Computed values

When an ordered monolayer of the aminosilane C10H12F5NSi (O-H* + R-SiMe2(NMe2) → O-SiMe2R* + HNMe2, R = pentafluorophenyl) on β-Si3N4(0001) (6.0 OH/nm², 6.0 NH/nm²) (2 molecules per nm², 1 per cell) is calculated with BEEF-vdW on rev-vdW-DF2 geometries (remark: not checked against measurements; the uncoated surface has a lower, rebuilt form), the ΔE_rxn per molecule (vs uncoated surface + gas, negative if favourable) is -1.13 eV.

We ran BEEF-vdW on rev-vdW-DF2 geometries on an ordered monolayer of the alcohol C8H18O (R-OH → RO* + H*, R = octyl, H* on a surface anion) on clean RuO2(110) surface (5.1 molecules per nm², 2 per cell) (remark: not checked against measurements; r2SCAN+rVV10's magnetism here may be an artefact; protons moved, so the layer isn't quite the equation's product; without spin, though the layer may be magnetic) and found that its ΔE_rxn per molecule (vs uncoated surface + gas, negative if favourable) is -1.44 eV.

We ran BEEF-vdW on rev-vdW-DF2 geometries on an ordered monolayer of the phosphonic acid C11H25O3P (R-PO(OH)2 → RPO3H* + ½ H2, R = undecyl) on clean Al(111) single-crystal surface (3.63 molecules per nm², 1 per cell) (remark: not checked against measurements; a thicker slab binds a little more weakly) and found that its ΔE_rxn per molecule (vs uncoated surface + gas, negative if favourable) is -2.99 eV.

We ran optB88-vdW on rev-vdW-DF2 geometries on an ordered monolayer of the alcohol C4H10O (R-OH → RO* + H*, R = butyl, H* on a surface anion) on bare hexagonal La2O3(0001) (4.99 molecules per nm², 2 per cell) (remark: not checked against measurements; includes a rearrangement of the surface) and found that its ΔE_rxn per molecule (vs uncoated surface + gas, negative if favourable) is -1.59 eV.

We ran r2SCAN+rVV10 on rev-vdW-DF2 geometries on an ordered monolayer of the phosphonic acid C11H25O4P (R-PO(OH)2 → RPO3H* + ½ H2, R = 11-hydroxyundecyl) on clean TiN(100) surface (4.48 molecules per nm², 2 per cell) (remark: not checked against measurements) and found that its ΔE_rxn per molecule (vs uncoated surface + gas, negative if favourable) is -4.40 eV and its work function of the surface without the monolayer is 2.78 eV.

We ran r2SCAN+rVV10 on rev-vdW-DF2 geometries on an ordered monolayer of the amine C12H27N (R-NH2 → RNH2*, R = dodecyl) on clean RuAl(110) surface (3.19 molecules per nm², 2 per cell) (remark: not checked against measurements; r2SCAN+rVV10's magnetism here may be an artefact) and found that its ΔE_rxn per molecule (vs uncoated surface + gas, negative if favourable) is -2.15 eV and its work function of the surface without the monolayer is 4.82 eV.

When an ordered monolayer of the alcohol C4H10O (R-OH → RO* + H*, R = butyl, H* on a surface anion) on bare AlN(10-10) (2.59 molecules per nm², 2 per cell) is calculated with BEEF-vdW on rev-vdW-DF2 geometries (remark: not checked against measurements), the ΔE_rxn per molecule (vs uncoated surface + gas, negative if favourable) is -3.15 eV.

When an ordered monolayer of the phosphonic acid C11H25O4P (R-PO(OH)2 → RPO3H* + H*, R = 11-hydroxyundecyl, H* on a surface anion) on bare rutile SnO2(110) (4.66 molecules per nm², 2 per cell) is calculated with rev-vdW-DF2 (remark: not checked against measurements; sensitive to the slab's thickness; not every molecule is bonded to the surface; a proton has passed between the heads, so the equation gives their average form), the ΔE_rxn per molecule (vs uncoated surface + gas, negative if favourable) is -3.53 eV and the reaction energy per unit area relative to the uncoated surface and gas-phase molecules (negative = favorable) is -16.5 eV/nm².

When an ordered monolayer of the phosphonic acid C6H6F9O3P (R-PO(OH)2 → RPO3H* + H*, R = 1H,1H,2H,2H-perfluorohexyl, H* on a surface anion) on bare GaN(10-10) (2.03 molecules per nm², 1 per cell) is calculated with optB88-vdW on rev-vdW-DF2 geometries (remark: not checked against measurements; protons moved, so the layer isn't quite the equation's product), the ΔE_rxn per molecule (vs uncoated surface + gas, negative if favourable) is -5.98 eV.

When an ordered monolayer of the carboxylic acid C11H5F17O2 (R-COOH → RCOO* + H*, R = 1H,1H,2H,2H-perfluorodecyl, H* on a surface anion) on bare (1-102)-oriented α-Al2O3 substrate (2.74 molecules per nm², 2 per cell) is calculated with r2SCAN+rVV10 on rev-vdW-DF2 geometries (remark: not checked against measurements), the ΔE_rxn per molecule (vs uncoated surface + gas, negative if favourable) is -4.08 eV.

When an ordered monolayer of the carboxylic acid C12H25NO2 (R-COOH → RCOO* + ½ H2, R = 11-aminoundecyl) on bare NiAl(110) (3.46 molecules per nm², 2 per cell) is calculated with optB88-vdW on rev-vdW-DF2 geometries (remark: not checked against measurements), the ΔE_rxn per molecule (vs uncoated surface + gas, negative if favourable) is -2.91 eV.

We ran optB88-vdW on rev-vdW-DF2 geometries on an ordered monolayer of the phosphonic acid C11H25O3P (R-PO(OH)2 → RPO3H* + H*, R = undecyl, H* on a surface anion) on bare rutile TiO2(110) (2.61 molecules per nm², 1 per cell) (remark: not checked against measurements; sensitive to the slab's thickness) and found that its ΔE_rxn per molecule (vs uncoated surface + gas, negative if favourable) is -3.89 eV.

When an ordered monolayer of the silanetriol C18H40O3Si (O-H* + R-Si(OH)3 → O-Si(OH)2R* + H2O, R = octadecyl) on hydroxylated wurtzite ZnO(0001), with 5.6 bridging OH per nm² (3.7 molecules per nm², 2 per cell) is calculated with optB88-vdW on rev-vdW-DF2 geometries (remark: not checked against measurements; the polar slab has an unscreened field; the silanes aren't cross-linked; protons moved, so the layer isn't quite the equation's product; includes a rearrangement of the surface), the ΔE_rxn per molecule (vs uncoated surface + gas, negative if favourable) is -3.65 eV.

We ran optB88-vdW on rev-vdW-DF2 geometries on an ordered monolayer of the phosphonic acid C18H39O3P (R-PO(OH)2 → RPO3H* + H*, R = octadecyl, H* on a surface anion) on uncoated beta-Ga2O3(010) (2.91 molecules per nm², 2 per cell) (remark: not checked against measurements; the uncoated surface has a lower, rebuilt form; protons moved, so the layer isn't quite the equation's product; includes a rearrangement of the surface) and found that its ΔE_rxn per molecule (vs uncoated surface + gas, negative if favourable) is -5.89 eV.

We ran r2SCAN+rVV10 on rev-vdW-DF2 geometries on an ordered monolayer of the alcohol C18H38O (R-OH → RO* + ½ H2, R = octadecyl) on clean Au(111) single-crystal surface (4.58 molecules per nm², 1 per cell) (remark: not checked against measurements; without the herringbone reconstruction) and found that its ΔE_rxn per molecule (vs uncoated surface + gas, negative if favourable) is -0.71 eV and its work function of the surface without the monolayer is 5.25 eV.

We ran rev-vdW-DF2 on an ordered monolayer of the alkyne C12H5F17 (R-C≡CH → RCC* + ½ H2, R = 1H,1H,2H,2H-perfluorodecyl) on clean Ta(110) single-crystal surface (3.72 molecules per nm², 2 per cell) (remark: not checked against measurements) and found that its ΔE_rxn per molecule (vs uncoated surface + gas, negative if favourable) is -4.58 eV, its reaction energy per unit area relative to the uncoated surface and gas-phase molecules (negative = favorable) is -17.1 eV/nm² and its work function of the surface without the monolayer is 5.06 eV.

We ran r2SCAN+rVV10 on rev-vdW-DF2 geometries on an ordered monolayer of the aminosilane C16H37NSi (O-H* + R-SiMe2(NMe2) → O-SiMe2R* + HNMe2, R = dodecyl) on 4H-polytype SiC(0001) with every topmost Si atom bearing one OH (3.05 molecules per nm², 1 per cell) (remark: not checked against measurements; on the hexagonally stacked one of this polytype's two terraces; the reference surface relaxed to a lower form) and found that its ΔE_rxn per molecule (vs uncoated surface + gas, negative if favourable) is -0.93 eV.

When an ordered monolayer of the carboxylic acid C7HF5O2 (R-COOH → RCOO* + ½ H2, R = pentafluorophenyl) on clean Ni(111) single-crystal surface (3.85 molecules per nm², 2 per cell) is calculated with BEEF-vdW on rev-vdW-DF2 geometries (remark: not checked against measurements), the ΔE_rxn per molecule (vs uncoated surface + gas, negative if favourable) is -1.10 eV and the work function of the surface without the monolayer is 5.28 eV.

When an ordered monolayer of the alkyne C10H18 (R-C≡CH → RCC* + ½ H2, R = octyl) on clean Ag(111) single-crystal surface (3.97 molecules per nm², 2 per cell) is calculated with r2SCAN+rVV10 on rev-vdW-DF2 geometries (remark: not checked against measurements), the ΔE_rxn per molecule (vs uncoated surface + gas, negative if favourable) is -0.82 eV and the work function of the surface without the monolayer is 4.55 eV.

We ran rev-vdW-DF2 on an ordered monolayer of the carboxylic acid C19H38O2 (R-COOH → RCOO* + ½ H2, R = octadecyl) on clean ZrN(100) surface (3.18 molecules per nm², 1 per cell) (remark: not checked against measurements) and found that its ΔE_rxn per molecule (vs uncoated surface + gas, negative if favourable) is -4.26 eV, its reaction energy per unit area relative to the uncoated surface and gas-phase molecules (negative = favorable) is -13.6 eV/nm² and its work function of the surface without the monolayer is 2.73 eV.

We ran optB88-vdW on rev-vdW-DF2 geometries on an ordered monolayer of the sulfonic acid C6H6O3S (R-SO3H → RSO3* + H*, R = phenyl, H* on a surface anion) on bare rutile GeO2(110) (2.8 molecules per nm², 1 per cell) (remark: not checked against measurements; sensitive to the slab's thickness) and found that its ΔE_rxn per molecule (vs uncoated surface + gas, negative if favourable) is -2.81 eV.

When an ordered monolayer of the phosphonic acid C7H9O3P (R-PO(OH)2 → RPO3H* + H*, R = benzyl, H* on a surface anion) on bare monoclinic HfO2(-111) substrate (2.29 molecules per nm², 1 per cell) is calculated with optB88-vdW on rev-vdW-DF2 geometries (remark: not checked against measurements; protons moved, so the layer isn't quite the equation's product), the ΔE_rxn per molecule (vs uncoated surface + gas, negative if favourable) is -4.32 eV.

We ran r2SCAN+rVV10 on rev-vdW-DF2 geometries on an ordered monolayer of the phosphonic acid C12H27O3P (R-PO(OH)2 → RPO3* + H2, R = dodecyl) on clean Rh(111) single-crystal surface (3.22 molecules per nm², 1 per cell) (remark: not checked against measurements) and found that its ΔE_rxn per molecule (vs uncoated surface + gas, negative if favourable) is -1.96 eV and its work function of the surface without the monolayer is 5.26 eV.

When an ordered monolayer of the thiol C18H38S (R-SH → RS* + ½ H2, R = octadecyl) on clean Co(0001) single-crystal surface (5.44 molecules per nm², 2 per cell) is calculated with optB88-vdW on rev-vdW-DF2 geometries (remark: not checked against measurements), the ΔE_rxn per molecule (vs uncoated surface + gas, negative if favourable) is -3.73 eV.